When a neutral Al-site vacancy (site 2 of 3) in Sr2AuAg3Al4 (No. 115) (simulation box of 30 atoms) is calculated with HSE06, the average DOS within approximately ±0.4 eV of the Fermi level is 0.423 states/eV per atom.

When RbNaTlBi (No. 160) is calculated with rev-vdW-DF2, the electron effective mass is 0.29 mₑ.